HSE predicts that double perovskite Ca2CrTaO6 has a maximum local magnetic moment of 2.43 μB, a saturation magnetization of 0.00 T and an energy by which FM order is favored over the best competing order of -8 meV per magnetic atom.
HSE gives the barium holmium tantalum oxide Ba2HoTaO6 (space group I4/m, #87) (remark: 4f levels left out) a computed direct band gap of 5.06 eV.